First-principles data

Q: What does r²SCAN give for ordered Cs0.5RbNa1.5As (R-3m, #166) (remark: doubtful: the cell and its end members may not have kept one structure)?
A: The ΔH_mix relative to Cs3Na3As2 (R-3m) and Rb3Na3As2 (R-3m) is -11.73 meV/atom.